Formula; Symmetry; System; Theory; Result
NaCl-type TbN; -; -; r2SCAN meta-GGA; mean LO phonon frequency ωLO 63 meV
Pb2CdO2Cl2; C2/m; electrons; HSE06 + SOC; "Seebeck coefficient S at T = 300 K and doping concentration 1e+18 cm⁻³ -479 μV/K; Seebeck coefficient S at T = 300 K and doping concentration 1e+19 cm⁻³ -284 μV/K; Seebeck coefficient S at T = 300 K and doping concentration 1e+20 cm⁻³ -112 μV/K; Seebeck coefficient S at T = 300 K and doping concentration 1e+21 cm⁻³ -21 μV/K"
strontium zirconium oxide (Sr2ZrO4); Pbam; free carriers (electrons); r2SCAN + SOC; "Seebeck coefficient S at T = 600 K and doping concentration 1e+18 cm⁻³ -562 μV/K; Seebeck coefficient S at T = 600 K and doping concentration 1e+19 cm⁻³ -366 μV/K; Seebeck coefficient S at T = 600 K and doping concentration 1e+20 cm⁻³ -181 μV/K; Seebeck coefficient S at T = 600 K and doping concentration 1e+21 cm⁻³ -63 μV/K"
LiBa3IrO6; C2/c; -; r2SCAN meta-GGA; "single-axis rms displacement u_rms (Li, 0 K) 0.102 Å; single-axis rms displacement u_rms (Ba, 0 K) 0.036 Å; single-axis rms displacement u_rms (Ir, 0 K) 0.027 Å; single-axis rms displacement u_rms (O, 0 K) 0.060 Å"
MgCu4In; F-43m; -; r2SCAN meta-GGA; "single-axis rms displacement u_rms (Mg, 298 K) 0.101 Å; single-axis rms displacement u_rms (Cu, 298 K) 0.091 Å; single-axis rms displacement u_rms (In, 298 K) 0.091 Å"
NiAs2O4; P42/mbc; -; r2SCAN+U; "Ni-projected mean phonon frequency 231 1/cm; As-projected mean phonon frequency 229 1/cm; O-projected mean phonon frequency 440 1/cm"
Ruddlesden-Popper K3Zn2F7; -; at T = 300 K; r2SCAN meta-GGA; "frequency at which the normalised accumulated lattice thermal conductivity reaches 50% 67 1/cm; frequency at which the normalised accumulated lattice thermal conductivity reaches 90% 243 1/cm"
rubidium thallium oxide (RbTlO2); R-3m; p-type conduction; HSE06 + SOC; "Seebeck coefficient S at T = 300 K and doping concentration 1e+18 cm⁻³ 756 μV/K; Seebeck coefficient S at T = 300 K and doping concentration 1e+19 cm⁻³ 558 μV/K; Seebeck coefficient S at T = 300 K and doping concentration 1e+20 cm⁻³ 362 μV/K; Seebeck coefficient S at T = 300 K and doping concentration 1e+21 cm⁻³ 182 μV/K"